Simulation summary

- monoclinic Zr₂TaNbSe₄Te₄ (space group C2/m, #12): optB88-vdW (remark: doubtful: it includes the strain energy of another functional's geometry) energy of mixing from ZrTaSe2Te2 and ZrNbSe2Te2 in the P-3m1 structure -0.739 meV/atom